Computed values

HSE gives AlCoRuW (#47) a minimum optical phonon frequency ω_min at the Γ point (imaginary modes negative) of 135.6 1/cm.

PET-OMAD-S (machine-learned potential) predicts that In6AlAs5Sb2 (R3m) has a minimum optical phonon frequency ω_min at the Γ point (imaginary modes negative) of 22.24 1/cm.

rVV10 gives C3H12GaN (#160) (pressurized to 4 GPa) a minimum optical phonon frequency ω_min at the Γ point (imaginary modes negative) of -212.7 1/cm.

GGA-PBEsol gives SiO2 (#14) (-1.5% (100) biaxial strain) a minimum optical phonon frequency ω_min at the Γ point (imaginary modes negative) of 17.23 1/cm, a relative permittivity εr (electronic contribution, averaged over directions) of 2.160 and a long-wavelength index of refraction (isotropic average) of 1.470. Measurements on unstrained SiO2 (amorphous) find an electronic permittivity of 2.25. Measurements on unstrained SiO2 (amorphous, fused quartz) find a refractive index of 1.46 (visible).

PET-OMat-S+D3(BJ) (machine-learned potential) predicts that Al4C2SSe (#82) has a minimum optical phonon frequency ω_min at the Γ point (imaginary modes negative) of 159.5 1/cm.

GGA-PBEsol predicts that TaCo2ScO6 (#146) (remark: doubtful: the cells may be in different spin or electronic states, so their differences needn't come from the stated change) has a minimum optical phonon frequency ω_min at the Γ point (imaginary modes negative) of 135.3 1/cm.

SevenNet-0 (machine-learned potential) predicts that Bi2Sr5OS (#123) has a minimum optical phonon frequency ω_min at the Γ point (imaginary modes negative) of -111.0 1/cm.

HSE12s predicts that WZr2Ge2 (#127) has a minimum optical phonon frequency ω_min at the Γ point (imaginary modes negative) of 24.36 1/cm.

MACE-MPA-0+D3(BJ) (machine-learned potential) gives C2N2Se (#64) (pressurized to 2 GPa) (remark: doubtful: it relaxed to a cell whose proportions differ from the given one's by over 8%) a minimum optical phonon frequency ω_min at the Γ point (imaginary modes negative) of -43.14 1/cm.

SevenNet-l3i5 (machine-learned potential) gives Cu3Se2 (#155) a minimum optical phonon frequency ω_min at the Γ point (imaginary modes negative) of 92.60 1/cm.

GGA-PBEsol predicts that TiGa7 (Fm-3m) has a minimum optical phonon frequency ω_min at the Γ point (imaginary modes negative) of 20.90 1/cm.

HSE gives Ga8IrCu3 (#221) a minimum optical phonon frequency ω_min at the Γ point (imaginary modes negative) of 83.59 1/cm.